Calculated properties

When strontium nickel carbide (SrNi4C2) (Cmmm) is calculated with r²SCAN, the unscreened plasma energy of the conduction electrons is 3.26 eV, the unscreened plasma energy (minimum over polarisation directions) is 2.17 eV, the lowest plasmon energy is 14.33 eV, the solar absorptance of an opaque sample is 46 %, the visible light transmission (VLT) through a 10 nm film is 31 % and the spectral width of the hyperbolic regime is 0.00 eV.
We ran r²SCAN on CuIr5S8 (F-43m) and found that its copper electric field gradient (V_zz) is 0.00 ×10²¹ V/m².